Simulation summary

According to BEEF-vdW on rev-vdW-DF2 geometries, an ordered monolayer of the aminosilane C12H29NSi (O-H* + R-SiMe2(NMe2) → O-SiMe2R* + HNMe2, R = octyl) on hydroxylated rutile SnO2(110), with 4.7 terminal OH and 4.7 bridging OH per nm² (remark: not checked against measurements; sensitive to the slab's thickness; a small difference, which magnifies errors) has an energy change per molecule added on taking the packing density from 2.33 to 3.11 per nm² (negative if energy is released) of 1.5 eV.

At the LAK on r2SCAN geometries level, an O atom (bonded to 1 Ga and 3 Zn; 3.24 Å from the defect) at an O vacancy with one H 2.5 Å away (charge -1; as H on metal; the missing O was bonded to 1 Ga and 2 Zn; the metals nearest to the vacant site are Zn at 1.3 Å, Ga at 1.7 Å, Ga at 2.8 Å, Zn at 2.9 Å and Zn at 3.4 Å) in a-InGaZnO (In:Ga:Zn = 1:3:6) (remark: such values missed their lab check; a learned potential made the glass; metals trap two of the electrons, and in HSE06 such forms are almost never as stable as charge +1) shows a ¹⁷O quadrupolar coupling constant C_Q of 4.29 MHz.

According to harmonic transition-state theory on r2SCAN+rVV10//rev-vdW-DF2, the reaction Mo(cyclo[CCHCHCHCH])CpCl2* → MoCpCl2* + cyclo[CCHCHCHCH]* on Mo(110) (remark: the same calculation in rev-vdW-DF2 missed its lab check on barriers; an adsorbate's ring lies on the surface, and has nearly left its metal) has a log10 of the forward rate constant in s⁻¹ at 200 °C of 2.2, a log10 of the forward rate constant in s⁻¹ at 300 °C of 4.1 and a log10 of the forward rate constant in s⁻¹ at 400 °C of 5.4.

At the rev-vdW-DF2 level, the band of the symmetric Mo-O stretch of O bonded to Mo (one mode per cell) at the reacting site after the step O-H* + MoO2Cl2 → O-MoO2Cl* + HCl on O-terminated TiN(111) (a full O layer at the next N sites) with H on 1/3 of the O atoms (supercell cross-section 0.9 nm²) (remark: an idealized termination; the product may have lower forms) shows a d_avg of the bonds involved in the stretching mode of 1.715 angstrom.

According to LDA, cubic zinc-blende ZnO with 4.17% of the cations substituted by Mn (0 GPa, Zn₄₆Mn₂O₄₈ quasirandom supercell, single configuration) (remark: not checked against measurements) has a lattice constant a of 4.496 angstrom.

According to r2SCAN+rVV10, the reaction O-Sb(NMe2)2* + H2O → O-Sb(NMe2)(OH)* + HNMe2 (co-reactant's ligand exchange; following O-H* + Sb(NMe2)3 → O-Sb(NMe2)2* + HNMe2; the grafted Sb is bonded to one O of the surface) on α-cristobalite SiO2(101) with 4.9 single silanols per nm² (1.63 nm² cell) (remark: the saddle covers only a later part of the step) has a zero-point vibrational contribution to the activation energy out of the adsorbed precursor state of -0.03 eV and a ZPE correction to the transition state energy, referenced to the separated reactants of 0.08 eV.

According to TASK, a near-interface hydrogen interstitial in a-SiO₂/ML-MoS₂ (ML MoS₂, d = 0.4 Å from interface 2, coordinated by 1 O for q = +1 and by 1 S for q = -1) (remark: one site in one model; shallow levels aren't counted; its depth differs with its charge) has a most stable charge state for E_F at the valence band maximum of monolayer MoS₂ of 1 e and a most stable charge state for E_F at the CBM of single-layer MoS₂ of -1 e.

According to harmonic transition-state theory on optB88-vdW//rev-vdW-DF2, the reaction Me-amd* → CH3CNCH3* + CH3N* on Al-terminated Ni2Al3(10-11) (Me-amd: N,N'-dimethylacetamidinate) (remark: the same calculation in rev-vdW-DF2 missed its lab check on barriers) has a log10 of the forward rate constant in s⁻¹ at 200 °C of 7.6, a log10 of the forward rate constant in s⁻¹ at 300 °C of 8.4, a log10 of the forward rate constant in s⁻¹ at 400 °C of 9.0 and a log10 of the reverse reaction rate per site in s⁻¹ at unit coverages and 300 °C of 2.8.